Simulation summary

Crystal	Space group	Case	Method	Result
LaGaTe2	No. 11	-	DFT-r2SCAN	bulk modulus 47 GPa
NiIrSi(111) slab	No. 216	-	the study of adsorption in HSE06+D4 (starting from r2SCAN's structures)	adsorption energy of H by HSE06+D4 -0.66 eV
AgAsS	No. 62	-	DD-RSH-CAM with spin-orbit coupling	theoretical excess of the least direct gap over the band gap by DD-RSH-CAM 0.10 eV
lithium cadmium borate	No. 174	-	DFT-r2SCAN	energy of formation -2.15 eV/atom
holmium phosphide(100) slab	No. 225	-	r2SCAN+rVV10	surface energy 1.02 J/m2
La4Pd3Sn	No. 25	F interstitial (F_i)	DFT-r2SCAN	binding energy of one added F atom 5.21 eV; volume that one added F atom takes up 5.5 Å³; change of the cell's net moment with one F atom added 0.00 μB
BaPd3Cu2(21-31) slab	No. 191	-	r2SCAN+rVV10	work function 3.82 eV
Hf2FeGe2	C2/m	-	DFT-r2SCAN	largest atomic moment 2.05 μB; magnetisation 0.00 T; size of the spin polarisation at Fermi level 0.00 %; lead of parallel spins over the best other order -86 meV per magnetic atom
CaLu2O4	Pnma	-	DFT-HSE06	theoretical least direct gap 5.34 eV; theoretical band gap with spin-orbit coupling 5.31 eV
inverse Heusler Fe2CoSi	F-43m	(110) surface	the study of adsorption in BEEF-vdW (on RPBE's structures)	spread of the adsorption energy of O over BEEF-vdW's ensemble 0.20 eV; spread of the adsorption energy of C over BEEF-vdW's ensemble 0.35 eV; spread of the adsorption energy of C less that of O over BEEF-vdW's ensemble 0.37 eV
AlAsTe	Pnma	-	vdW-DF3-opt2	energy of formation -0.29 eV/atom
FeCo6	No. 166	-	DFT-r2SCAN	bulk modulus 204 GPa
SnGe7Te8	No. 160	-	G0W0 with spin-orbit coupling	theoretical band gap 0.57 eV
BaSr3	Pm-3m	-	DFT-PBEsol	mean surface energy of the equilibrium shape 0.387 J/m²; share of the equilibrium shape on its main form of face 44 %; flatness of the equilibrium shape 1; elongation of the equilibrium shape 1; sphericity of the equilibrium shape 0.94; formation energy of a 5 nm particle 0.174 eV per atom
LiCuGa2Te4	I-4	-	DD-r2SCANH with spin-orbit coupling	excess of the least direct gap over the band gap by DD-r2SCANH 0.06 eV
LuNiGa4(112) slab	No. 63	spin polarisation off	DFT-r2SCAN	work function 4.30 eV
Chevrel-phase Mo3S4(10-11) slab	-	slab: large	DFT-r2SCAN	adsorption energy of C by r2SCAN 3.93 eV; adsorption energy of O by r2SCAN 0.35 eV; adsorption energy of C less that of O by r2SCAN 3.579 eV
Zr3PbC(111) slab	No. 221	-	DFT-r2SCAN	work function 3.84 eV
Ba3Sb2O8	No. 166	-	DFT-HSE06	theoretical least direct gap 4.67 eV
Hf3Co8Cu	No. 63	elements: metals	DFT-r2SCAN	energy of the cheapest swap of two unlike atoms 0.36 eV
Cu6ZnGa3	No. 11	-	DFT-r2SCAN	shear modulus 53 GPa; Young's modulus 140 GPa
UMgPd6(111) slab	No. 123	-	DFT-r2SCAN	surface energy 1.55 J/m2
Zr10Ga3Sb3	No. 189	-	r2SCAN+rVV10	volume 21.2 Å³/atom
La3Co4Si4	No. 217	-	DFT-r2SCAN	density 6.50 g/cm³; energy above competing phases 45 meV/atom; cohesive energy 5.09 eV/atom; states at Fermi level 0.42 per eV per atom